Calculated properties

Compound & System & Method & Remark & E$_{seg}$ at the most stable site (reference: most stable site in bulk W, negative = bound) [eV] \\
\hline
B solute at the Σ5 (210)[001] STGB in bcc W & 1.11 solute atoms per nm² & r2SCAN & this method missed its lab check & -4.20 \\